Simulation summary

Q: What does DFT-HSE06 give for the (100) surface plane of Ag2GaBS4 (space group I-4) (d_slab = 11.0 Å)?
A: The E_vac − E_CBM is 4.2 eV.

Q: What does PBEsol+DMFT give for As substituting for P in CrNi5P (space group P4/mmm) (1 in 4)?
A: The largest local d moment surviving at long times in the paramagnet is 3.270 Bohr magnetons and the largest instantaneous d-shell magnetic moment is 3.587 Bohr magnetons.

Task: estimate the DFT-PBEsol result for the (010) surface plane of ordered PbSe0.5Te0.5 (space group C2/m) (d_slab = 4.4 Å).
Answer: specific surface energy 0.3 J/m^2

Task: estimate the HLE16 result for the (001) surface of Tl2ReCl2Br4 (space group C2/m) (11.8 Å film) (remark: not the ground state).
Answer: maximum local spin moment 2.539 Bohr magnetons